TASK predicts that a near-interface Si dangling bond with two Si neighbours and one O neighbour in Al:HfO2/SiO2/Si(001) (0.6 Å deep in Si, interface 1, top SiO2/Si(001) interface) (remark: one site in one model; shallow levels aren't counted) has a stable charge with the Fermi level at the VBM of Si of 0.00 e and a stable charge with the Fermi level at the CBM of Si of -1 e. transition-state theory on r2SCAN+rVV10 gives the reaction [C4H9O3P]H* + HfI4 → [C4H9O3P]HfI3* + HI at a full inhibitor layer of butylphosphonic acid (bound by BuPO3H2 + OH* → PC4H10O3* + H2O; 3.4 per nm²) on amorphous SiO2 with 4.1 OH/nm² (1.45 nm² supercell, gas pressure 10 Pa) (remark: not checked against measurements; a chelated product may be lower; one patch of a glass that a learned potential made; the slab has a lower form; with estimated vibrations) a log10 of the net rate per site in s⁻¹, ignoring competing reactions (150 °C) of 4.0, a log10 of the net rate per site in s⁻¹, ignoring competing reactions (250 °C) of 3.9 and a log10 of the net rate per site in s⁻¹, ignoring competing reactions (350 °C) of 3.9. ωB97M-V/SMD//B3LYP-D4 with no outer waters predicts that [NbO(OH)4(H2O)]⁻ dissolved in water (distorted octahedral singlet complex) has a Wiberg bond order from Nb to oxo of 1.69, a lowest Wiberg bond order from Nb to hydroxide of 0.62, a highest Wiberg bond order from Nb to hydroxide of 0.77 and a Wiberg bond order from Nb to water of 0.13. r2SCAN+rVV10 gives the band of the bend of OH bonded to Ge (2 modes per cell) at the reacting site before the step O-H* + Hf(NMe2)4 → O-Hf(NMe2)3* + HNMe2 on Ge(100)-(2×1) with coadsorbed OH and H (one pair per dimer, all OH along one edge of the dimer row) (supercell cross-section 1.3 nm²) (remark: not checked against measurements; this method's intensities are noisy on Si and Ge, and weak ones by twofold or more) an infrared intensity (per cell, field normal to the surface) of 68 km/mol.